Simulation summary

r2SCAN-L predicts that SrAg2GaSn (Imm2) has a formation energy of -0.32 eV/atom.
PET-OMat-S (machine-learned potential) predicts that C1 Ge2 Pb5 (Pmm2, orthorhombic) has a formation energy of 0.43 eV/atom.